DFT results

Within PBEsol on rescaled r2SCAN geometries (VASP), substitutional Ti on the Si site at the (4,4) quadruple Shockley stacking fault on the (0001) plane in SiC (carborundum) (P6₃mc) (4H, Zhdanov notation read toward the Si face, charge state 0, relative to the same defect on the bulk cubic site) (remark: not checked against measurements) is found to have an E_site (hexagonal stacking, 0.9 Å from the fault midplane toward the anion face) of 0.082 eV and an E_seg (cubic stacking, 1.6 Å from the fault midplane toward the cation face) of 0.008 eV.

Al_Ti in tetragonal strontium titanium oxide (I4/mcm) (defect charge of -1) was studied in r²SCAN (remark: such values missed their lab check, which had only other elements), where its Sr 3d initial-state CLS (binding-energy scale, perfect-crystal reference) of one atom at a distance of 3.3 Å from the defect centre equals -0.01 eV, its average change in strontium 3d binding energy from its perfect-crystal value for 7 atoms 3.4 Å from the defect center (initial-state approximation) equals -0.01 eV and its average change in titanium 2p binding energy from its perfect-crystal value for 2 atoms 3.8 Å from the defect center (initial-state approximation) equals -0.08 eV.

A Zn atom (neighbours O at 1.88, 1.90 and 1.92 Å; nearest metal Ga at 2.80 Å; 2.3 Å from the defect) at an O vacancy (charge +1; the missing O was bonded to 1 In and 3 Zn; nearest metals In at 1.6 Å, Zn at 1.9 Å, Zn at 2.3 Å, Zn at 2.4 Å and Ga at 3.6 Å) in amorphous phase of InGaZnO₄ (270 K/ps quench) was studied in LAK on r2SCAN geometries (remark: a learned potential made the glass; this form is never the stable one in HSE06), where its l = 0 component of the spin population in the atom's PAW augmentation sphere equals -0.003 electrons, its p-orbital spin population in the atom's PAW sphere equals 0.001 electrons and its d-orbital spin population in the atom's PAW sphere equals 0.009 electrons.

Cl on N's site in wurtzite AlN (P63mc) (charge +2, no free-carrier scattering, 1e20 defects/cm³, averaged over directions) was studied in PBEsol (partly with r2SCAN force constants) + T-matrix and Boltzmann transport (remark: the same calculation in r2SCAN missed its lab check on dopants that give free carriers; the defect's scattering is probably a little low), where its lattice thermal conductivity at room temperature with defect scattering from force-constant changes only equals 172 W/m·K.

Within r²SCAN, polar orthorhombic (Pca21) Hf0.5Zr0.5O2 ((001) film at +3% biaxial strain, one quasi-random Hf16Zr16O64 cell) (remark: not checked against measurements) is found to have a ⟨ε^S⟩, static relative permittivity of 28.5, a low-frequency dielectric constant along the growth direction at constant strain of 29.2, a one third of the trace of the optical dielectric tensor of 4.84, an ε11^S (static, a = long axis) of 21.4, a strain-clamped static dielectric constant εbb of 34.9 and an ε33^S (static, polar axis c) of 29.2.

The reaction MoCl5 → MoCl4* + Cl* at a full inhibitor layer of butylsilane (bound by SiH3(nBu) + H* → SiC4H11* + H2; 2.7 per nm²), less one molecule per cell, on amorphous Al₂O₃ film surface with an areal OH density of 7.2/nm² (1.11 nm² supercell) was studied in rev-vdW-DF2//r2SCAN+rVV10 (remark: not checked against measurements; from a constrained structure, not a true saddle; one patch of a glass that a learned potential made; the constraint may raise the top; the slab has a lower form), where its ΔE‡ relative to the separated reactants equals -0.80 eV, its activation energy from the adsorbed state equals 0.34 eV and its change in transition-state energy due to the inhibitor (inhibited − uninhibited, most favorable site on each) equals 0.61 eV.

Al₂NiSc intermetallic (Cmcm) (r2SCAN-relaxed structure, a < c < b) was studied in PBEsol + Boltzmann transport with a constant mean free path (remark: not checked against measurements), where its [ρ(B) − ρ(0)]/ρ(0) (orbital, B ⊥ J, mean of three axes, Bλ = 100 T nm) equals 0.76 %, its [ρ(B) − ρ(0)]/ρ(0) (orbital, B ⊥ J, mean of three axes, Bλ = 1000 T nm) equals 22 %, its orbital Δρ/ρ (B ∥ I, three-axis average, Bℓ = 100 T nm) equals 0.37 % and its orbital Δρ/ρ (B ∥ I, three-axis average, Bℓ = 1000 T nm) equals 10 %.

CH₃CH(CH₂)CH₃ adlayer on the Al-terminated θ-CuAl₂(001) surface (surface cell area 1.46 nm²) was studied in rev-vdW-DF2 (remark: the surface itself rearranges), where its work function Φ at 3.4 nm⁻² equals 4.15 eV, its mean Bader charge per adsorbate at 3.4 per nm² equals -0.71 e, its work function Φ at 4.1 nm⁻² equals 4.08 eV, its mean Bader charge per adsorbate at 4.1 per nm² equals -0.71 e, its work function Φ at 4.8 nm⁻² equals 3.95 eV and its work function Φ at 5.5 nm⁻² equals 4.10 eV.

Within HSE06 + one-dimensional multiphonon theory, Cu_In in bixbyite indium sesquioxide (Ia3̄) (6-fold O-coordinated In site, mean distance 2.19 Å, total magnetic moment 2 μB for q = 0 and 1 μB for q = -1, metastable configuration for q = 0) (remark: from an extrapolated curve; other routes probably dominate; such values missed their lab check badly, and real capture can be far faster) is found to have a direct multiphonon electron capture cross-section at room temperature, charge state 0 of 5.8e-17 cm², a direct multiphonon electron capture cross-section at 150 K, charge state 0 of 8.1e-17 cm², a direct multiphonon electron capture cross-section at 450 K, charge state 0 of 4.6e-17 cm², an electron trapping coefficient at room temperature via direct multiphonon emission, trap charge state 0 prior to capture of 1.5e-09 cm³/s and an apparent activation energy for thermally activated electron capture, from σn(T) near 300 K, capture at charge 0 of -0.01 eV.

the decomposition of chemisorbed or physisorbed Al(C₂H₅)F₂ to surface-bound Al(C₂H₅)F and F on Al/Rh-terminated RhAl(110) was studied in r2SCAN+rVV10//rev-vdW-DF2 (remark: this method puts whole depositions too far uphill), where its ΔE_rxn (species adsorbed separately) equals 0.64 eV.

an O vacancy with added F near the interface of amorphous SiO2 on amorphous InGaZnO4 (model 2) (1.3 Å into the amorphous InGaZnO4 from interface 2) was studied in HSE06 (remark: one site in one model; a lower structure may be missing; not checked against measurements), where its fluorine binding energy with respect to interstitial F 7.0 Å into amorphous InGaZnO₄ (positive = bound), Fermi level at the valence-band maximum of amorphous InGaZnO₄ equals -1.28 eV, its binding energy relative to interstitial F 7.0 Å into amorphous InGaZnO₄, bound positive, midgap Fermi level of amorphous InGaZnO₄ equals 1.80 eV and its Eb (positive if bound) vs. interstitial F 7.0 Å into amorphous InGaZnO₄, EF at the conduction band minimum of amorphous InGaZnO₄ equals 1.80 eV.

Mn_La in hexagonal lanthanum(III) oxide (M_tot = 4 μ_B at q = 0, M_tot = 5 μ_B at q = -1) was studied in HISS (remark: a lower electronic state was found; such values missed their lab check), where its vertical photoluminescence energy for electron capture at charge 0 equals 0.59 eV and its vertical electron photoionization energy of the defect in charge state -1 equals 5.36 eV.

Within r2SCAN+rVV10, initially unpassivated copper (111) surface with iodine adsorbed to an areal density of 6.1 atoms/nm² (0.66 nm² surface cell) (remark: from a provisional projection) is found to have a mean I-Cu ICOHP (added I bonded to 3 Cu, in an hcp hollow) of -1.16 eV and a mean I-Cu bond order ICOBI (added I bonded to 3 Cu, in an hcp hollow) of 0.19.

Within r²SCAN, an O vacancy holding one H in amorphous In-Ga-Zn oxide (In:Ga:Zn = 2:1:3) (charge 0, with H bonded to Zn at 1.65 Å, Ga at 1.77 Å, and 2.52 Å from the nearest O) (remark: a learned potential made the glass) is found to have a Bader charge on H of -0.46 e.

Within PBEsol (partly with r2SCAN force constants) + T-matrix and Boltzmann transport, Cuᵢ in zinc-blende aluminium phosphide (defects of charge +1 at 1 × 10²⁰ cm⁻³, no scattering by free electrons or holes) (remark: the same calculation in r2SCAN missed its lab check on dopants that give free carriers; the defect's scattering is probably a little low) is found to have a κL reduction at room temperature of 53 % and an additional thermal resistivity at room temperature of 14 m K/kW.

the reaction SiHCl* → SiCl* + H* on Si-terminated NiSi2(111) was studied in rev-vdW-DF2, where its d(Si–H) at the transition state for the bond being cleaved equals 1.93 Å, its magnitude of the imaginary frequency at the transition state in the rigid-slab approximation equals 695 cm^-1, its net atomic Bader charges summed over the adsorbate in the transition state equals -0.25 e and its zero-point energy correction to the forward activation energy equals -0.09 eV.

Within PBEsol ΔSCF on r2SCAN+rVV10 geometries, an O atom (bonded to Mo, and to Zr of the surface) of intact adsorbed MoO2Cl2 on bare monoclinic ZrO2(-111) (coverage 0.75 per nm²) (remark: its lab check passed, but had no case like this; at best metastable, as a reacted form is lower) is found to have an O 1s core-level binding energy (CLBE, from the surface's pre-adsorption vacuum level, aligned to one measured peak) of 535.88 eV and an EB(O 1s) − EB(substrate O 1s) of 0.54 eV.

Within r²SCAN, the Ti-terminated rock-salt TiN(111) / C54 TiSi2(001) junction (bottom first and top last, 7:3 matched surface cells, strain ε_max = 2.3%, close-packed directions offset by 18° from each crystal to the one above, unit cell with a shortest and c longest) (remark: an idealized interface) is found to have an areal net Bader charge density of the lower TiN slab of 4.9 e/nm² and an areal net Bader charge of the upper TiSi₂ of -4.9 e/nm².

t-ZrO₂:Gd (P42/nmc) with 6.25% Gd on the cation sublattice and 1.56% charge-compensating V_O on the O sublattice (epitaxially strained to the (111) plane of the polar phase at -3% biaxial strain, in its own lowest-energy orientation, single Zr₃₀Gd₂O₆₃ SQS) was studied in PBEsol (remark: not checked against measurements; the tetragonal cell is distorted, and is tetragonal only on average), where its one third of the trace of the optical dielectric tensor equals 5.29.

Within PBE0-D3(BJ)//ωB97X-D3(BJ), the reactant complex of the gas-phase ligand exchange TaCl5 + AlH(CH3)2 → TaHCl4 + Al(CH3)2Cl (singlet) (remark: not checked against measurements) is found to have a ΔH(298 K) relative to separated reactants of -78.3 kJ mol⁻¹.

Hᵢ in zinc-blende indium(III) arsenide was studied in r2SCAN+rVV10 with HSE06 band edges + a hydrogenic model with r2SCAN's band mass (remark: spin-orbit coupling matters here, and is left out; this method missed its lab check), where its (1+/0) charge transition level above the VBM equals 0.42 eV and its donor ionization energy (1+/0) equals 0.00 eV.

Within r2SCAN+rVV10//rev-vdW-DF2, SiH₃I adspecies on the Si termination of tetragonal WSi₂(112) (remark: the same calculation in rev-vdW-DF2 missed its lab check) is found to have an Ead (negative = bound) of -0.52 eV and a formation energy E_f with respect to gaseous SiH₄, HI and H₂ of -1.22 eV.

the reaction MoH(CO)2* → Mo(CO)2* + H* on Mo(110) was studied in r2SCAN+rVV10//rev-vdW-DF2 (remark: the same calculation in rev-vdW-DF2 missed its lab check), where its barrier height from the adsorbed reactant to the transition state equals 0.23 eV.

Within RPBE//PBE0-D3(BJ), the gas-phase reaction Al(Me-amd)I2 → AlI2 + Me-amd (Me-amd: N,N'-dimethylacetamidinate) (remark: not checked against measurements) is found to have a reaction enthalpy ΔrH at T = 298 K of 412.1 kJ mol⁻¹.